Simulation summary

orthorhombic K$_{3}$Na$_{2}$SnP$_{3}$ (Cmce), antisite Na on the K sublattice (Na$_{\mathrm{K}}$), site 8f at 0 0.24 0.18 / r2SCAN+rVV10 with HSE06 band edges / (+/0) CTL above the VBM 0.11 eV / donor ionization energy (+/0) 1.71 eV
cubic calcium difluoride (CaF$_{2}$) (Fm$\bar{3}$m), complex of a native F interstitial and a La-on-Ca substitution (F$_{\mathrm{i}}$–La$_{\mathrm{Ca}}$) / PBE0 / (+/0) CTL above the VBM 1.61 eV